We ran v2-sregTM on Ni2SSe2 [R-3m] (at 3 GPa) and found that its density of states within about 0.2 eV of the Fermi energy is 0.613 states/eV per atom.

We ran PBEsol on Ni4B [R-3m] and found that its net spin moment is 0.12 μB/atom.

When HgZnSeTe [Pmn2₁] (+1% uniaxial strain along [100], other dimensions held) is calculated with Stillinger-Weber (force field), the ΔE vs. the undeformed cell is 0.637 meV per atom and the uniaxial tensile stress (negative in compression) is 0.724 GPa.

We ran PBEsol+U on Na₃Mn₂BiO₆ [C2/m] and found that its net spin moment is 0.00 μB/atom.

We ran N12-SX on K₂ZnCoH₆ [P3̄m1] and found that its maximum local spin moment is 0.789 Bohr magnetons.

We ran SevenNet-l3i5+D3(BJ) (machine-learned potential) on La6IrO12 [R-3] and found that its bulk modulus K is 120 GPa.

When Ti₂MoSi₂ [P4/mbm] is calculated with M11-L, the density of states within about 0.2 eV of the Fermi energy is 0.413 states/eV per atom.

When Ti₇Cr₆ [R3̄m] is calculated with PBEsol, the density of states within about 0.4 eV of the Fermi energy is 1.192 states/eV per atom.

When mercury(II) selenide [P3₂21] is calculated with r²SCAN (remark: doubtful: two programs disagree under PBEsol), the electron band mass is 0.61 m_e. In the lab, HgSe (zinc blende, F-43m) shows an electron mass of 0.03 m_e.

When CaInVF₆ [P312] (+2% uniaxial strain along [0001]) is calculated with PBEsol, the density of states within about 0.2 eV of the Fermi energy is 0.907 states/eV per atom, the spin polarization P close to the Fermi level is 100 %, the maximum local spin moment is 1.853 Bohr magnetons, the ΔE vs. the undeformed cell is 0.048 meV per atom and the uniaxial tensile stress (negative in compression) is 0.358 GPa.

When UPt₄Cu [F4̄3m] is calculated with PBEsol (remark: without LO-TO splitting), the maximum zone-center phonon frequency (no LO-TO splitting) is 290 cm⁻¹.

When CoNb6 [I4/mmm] (+0.75% uniaxial strain along [001]) is calculated with GFN1-xTB (tight binding), the ΔE vs. the undeformed cell is 0.467 meV per atom and the uniaxial tensile stress (negative in compression) is 0.626 GPa.

We ran AM05 on Mn₂Pd₃Ni [C2/m] (-0.8% uniaxial strain along [010]) and found that its net spin moment is 1.54 μB/atom.

When Pb₂MgZnS₄ [Pm] is calculated with DSH, the computed lowest direct band-gap energy E_dir is 3.525 eV.

We ran TASK on Ba₂HfNbO₆ [Fm3̄m] (+2% biaxial strain in the (111) plane) and found that its density of states within about 0.2 eV of the Fermi energy is 0.263 states/eV per atom.

We ran r2SCAN+rVV10 on Ir₂PbGa₂ [P6₃/mmc] and found that its ΔEf is -0.15 eV atom⁻¹.